Simulation summary

According to r2SCAN+rVV10, BaAg<sub>2</sub>Bi<sub>2</sub> (I4/mmm, no. 139) has a DOS at E<sub>F</sub> of 0.43 per eV per atom. According to r2SCAN, CaAgGa<sub>2</sub>Al<sub>2</sub> (P-3m1, no. 164) has an occupation n_4d per Ag atom of 9.8, a mean energy of the filled silver 4d states measured from the Fermi level of -5.55 eV, an occupation n_4s per Ga atom of 1.2, a mean energy of the filled gallium 4s states measured from the Fermi level of -6.39 eV, an occupation n_4p per Ga atom of 2.6 and a mean energy of the filled gallium 4p states measured from the Fermi level of -2.94 eV. According to r2SCAN, Ba<sub>2</sub>Ga<sub>2</sub>Sn<sub>3</sub> (C2/m, no. 12) has a computed electronic band gap of 0.00 eV. According to r2SCAN, Ca2(HF)2(AsF6)(HF2)2F (P4322) has a valence-band separation E<sub>v1</sub> − E<sub>v2</sub> of 0.00 eV.